Calculated properties

Within r2SCAN+rVV10, MgGe2Se5 in C2 is found to have a formation energy of -0.57 eV per atom.

Within r2SCAN+rVV10, Mn2(CN2)N in P-4m2 is found to have a formation energy of -0.31 eV per atom.